| compound | case | functional | remark | trap energy above the monoclinic HfO₂ valence band, -1/-2 transition [eV] |
|---|---|---|---|---|
| regular Si atom (as a self-trapping site) near the interface of monoclinic HfO2(001) on amorphous SiO2 | 0.6 Å from interface 1 in a-SiO₂, coordinated by 4 O | DFT (r2SCAN) | one site in one model; a metastable level in HSE06; includes a wider rearrangement of the stack; the carrier is trapped on other atoms nearby; the same calculation in HSE06 missed its lab check | 3.93 |